Computed values

interstitial H in amorphous In-Zn oxide (In:Zn = 1:3) was studied in DFT-HSE06 (remark: a learned potential made the glass; not checked against measurements; leaves out levels buried in the valence band; some of its traps are shallow in r2SCAN, and may ionise in a larger cell), where its standard deviation over sites of the filled Kohn-Sham defect level (charge -1, as a hydroxyl beside two trapped electrons) equals 0.38 eV.
Within HISS, V_O containing one H in amorphous In_1Ga_2Zn_1O_x (remark: a learned potential made the glass; not checked against measurements; leaves out levels buried in the valence band; some of its traps are shallow in r2SCAN, and may ionise in a larger cell) is found to have a standard deviation over sites of the filled Kohn-Sham defect level (charge -1) of 0.47 eV.
interstitial H in amorphous InGaZnO4 of low density (5.53 g/cm³) was studied in HSE06 (relaxed in HSE06) (remark: a learned potential made the glass; not checked against measurements; leaves out levels buried in the valence band; some of its traps are shallow in r2SCAN, and may ionise in a larger cell), where its standard deviation over sites of the filled Kohn-Sham defect level (charge -1, as a hydroxyl beside two trapped electrons) equals 0.34 eV.
H_i defect in amorphous In-Ga-Zn oxide, cation ratio In:Ga:Zn = 1:1:4 was studied in HSE06 (relaxed in HSE06) (remark: a learned potential made the glass; not checked against measurements; leaves out levels buried in the valence band; some of its traps are shallow in r2SCAN, and may ionise in a larger cell), where its standard deviation over sites of the filled Kohn-Sham defect level (charge -1, as a hydroxyl beside two trapped electrons) equals 0.45 eV.
oxygen vacancy in 2:1:1 amorphous In-Ga-Zn oxide (In:Ga:Zn cation ratio) was studied in DFT-HSE06 (remark: a learned potential made the glass; probably too shallow; leaves out levels buried in the valence band; some of its traps are shallow in r2SCAN, and may ionise in a larger cell), where its standard deviation over sites of the filled Kohn-Sham defect level (charge 0) equals 0.35 eV.
Within DFT-r2SCAN, an O vacancy holding one H in amorphous In-Ga-Zn oxide (In:Ga:Zn = 1:3:2) (remark: a learned potential made the glass; not checked against measurements; leaves out levels buried in the valence band; some of its traps are shallow in r2SCAN, and may ionise in a larger cell) is found to have a standard deviation over sites of the filled Kohn-Sham defect level (charge -1) of 0.39 eV.
Within DFT-HSE06, vacant O site in amorphous In–Ga oxide (In:Ga = 1:1) (remark: a learned potential made the glass; probably too shallow; leaves out levels buried in the valence band; some of its traps are shallow in r2SCAN, and may ionise in a larger cell) is found to have a standard deviation over sites of the filled Kohn-Sham defect level (charge 0) of 0.43 eV.
a single H substituting for one O in amorphous In–Ga oxide of composition In:Ga = 2:1 was studied in DFT-r2SCAN (remark: a learned potential made the glass; not checked against measurements; leaves out levels buried in the valence band; some of its traps are shallow in r2SCAN, and may ionise in a larger cell), where its standard deviation over sites of the filled Kohn-Sham defect level (charge -1) equals 0.30 eV.